Calculated properties

crystal	space group	system	measured	theory	remark	maximum site-projected spin moment [μB]
monoclinic wolframite-type CuWO4	P2/c	(001) surface, 7.5 Å film	-	AM05	not the ground state; doubtful: the smearing may have much effect on the result	0.004
wolframite-type iron(III) vanadate	-	(0 0 1) surface plane, d_slab = 7.1 Å	-	r²SCAN	not the ground state	4.028
trigonal AcIrCoO6	P312, No. 149	-	-	HSE06	-	1.526
orthorhombic Sr2FeO3	Immm, No. 71	-	Sr2FeO3 (phase not stated): ordered moment 3.1 μB (for Fe)	HISS	-	3.535
tetragonal VNbO4	I41/a, No. 88	(0 0 1) surface plane, d_slab = 10.1 Å	-	GGA-PBEsol	-	1.544
tetragonal NaLi2CrO4	I-42m, No. 121	-	-	HSE06	-	0.862
monoclinic cobalt metagermanate (CoGeO3)	C2/c, No. 15	(0 0 1) surface plane, d_slab = 9.9 Å	-	r²SCAN	-	2.632
trigonal Ge3Si	P3m1, No. 156	As(Si) (site 1 of 4), 1 in every 12 substituted	-	r2SCANh	-	0.079